compound; symmetry; method; r2SCAN Eg w/ SOC [eV]
C12H13N3O4S; P-1; r²SCAN + SOC; 1.21